DFT results

At the DFT (PBE) level, CuTbAs2 (P4/nmm) (remark: 4f moments left out) shows a magnetization M of 0.00 μB/atom.
At the r2SCAN meta-GGA level, GaTa2C (R3m) shows a magnetization M of 0.00 μB/atom.
At the DFT (PBE) level, Al5Ru2Ce (Immm) shows a cell volume per atom of 17.7 Å³ per atom.
At the DFT (PBEsol) level, MgB2O4 (Ama2) shows an αK_T (PBEsol, 300 K) of 2.71 MPa/K.
At the r2SCAN+U level, NbCo3O6 (R3) shows a magnetization M of 0.00 μB/atom.
At the r2SCAN+rVV10 level, Co3Ni11Na3O28 (P1) (spin-paired calculation) shows a K_0 of 68 GPa.
At the r2SCAN+U level, AgTiF6 (P21/c) shows a magnetization M of 0.00 μB/atom.
At the r2SCAN+rVV10 level, AuCu2CsTe2 (C2/m) shows a magnetization M of 0.00 μB/atom.
According to DD-r2SCANH with spin-orbit coupling, IrCsS2 (R3m) has a bandgap difference (lowest direct − fundamental, DD-r2SCANH) of 0.10 eV.
At the HSE06 hybrid DFT level, ordered Cs0.5Rb0.5TaO3 (C2/m) shows a calculated band gap E_g of 5.15 eV.
According to r2SCAN meta-GGA, MnCu2GeSe4 (Pmn21) has a largest local moment of 4.26 μ_B and a spontaneous magnetization of 0.00 T.
At the r2SCAN+U+rVV10 level, MnCl2 (Pnma) shows a crystallographic density D_x of 3.08 g/cm^3 and a ΔE vs. competing phases of -520 meV atom⁻¹. In the lab, MnCl2 (R-3m) shows a density of 2.93 g/cm³.